DFT results

Formula  Case  Theory  Remark  Fermi-level-independent charge state in the band gap of amorphous In2O3 [e]
oxygen vacancy near the a-HfO2/a-In2O3 interface  5.4 Å into the a-HfO2 from interface 1  TASK  one site in one model; shallow levels aren't counted; a nearby site is lower; a lower state of another sort isn't counted; a lower structure may be missing  2